When Mn2Rh6B(111) surface (space group Fm-3m, no. 225) (slab thickness = 4.5 Å) is calculated with r²SCAN+rVV10, the work function is 5.03 eV.